Computed values

formula & space group & case & method & remark & computed absorber energy bandgap (E_g) in the photodiode [eV] \\
\hline
xenotime-type ScAsO4 & - & wavelength: 193, thickness: 1000, diameter: 30, bias: 2, gap: G0W0, bands: semilocal & G0W0@r2SCAN, with r2SCAN's spin-orbit correction & - & 6.88 \\
ilmenite-type ZnSnO3 & - & - & HSE06, with r2SCAN's spin-orbit correction & - & 3.36 \\
Ge4SiSe6 & Cc, monoclinic & wavelength: 430, thickness: 500, diameter: 20, bias: 1.2, gap: HSE06, bands: hse06 & HSE06, with r2SCAN's spin-orbit correction & - & 1.71 \\
Ge2MoO5 & P2_1/c, monoclinic & - & HSE06, with r2SCAN's spin-orbit correction & - & 2.41 \\
B8O & Cm, monoclinic & - & HSE06, without spin-orbit coupling & - & 3.15 \\
rock-salt MgS & Fm-3m, cubic & - & HSE06, without spin-orbit coupling & - & 3.80 \\
YInN2 & Pnma, orthorhombic & - & HSE06, with r2SCAN's spin-orbit correction & - & 1.73 \\
CsHg2Br4 & P-1 & wavelength: 355, thickness: 2000, diameter: 80, bias: 5, gap: HSE06, bands: semilocal & HSE06, with r2SCAN's spin-orbit correction & - & 3.00 \\
Sc4C3 & I-43d & wavelength: 850, thickness: 800, diameter: 10, bias: 2.8, gap: HSE06, bands: hse06, electron mobility: 120 & HSE06, without spin-orbit coupling & with an input set by hand & 0.97 \\
Zn3MoN4 & Pmn21 & wavelength: 355, thickness: 2000, diameter: 50, bias: 3, gap: HSE06, bands: semilocal, shift: -0.79 & HSE06, with r2SCAN's spin-orbit correction and a shift set by hand & with an input set by hand & 2.49 \\
Tl2GeS3 & P-1, triclinic & - & HSE06, with r2SCAN's spin-orbit correction & - & 2.13 \\
GeSi2O6 & C2/c, monoclinic & - & HSE06, with r2SCAN's spin-orbit correction & - & 6.63 \\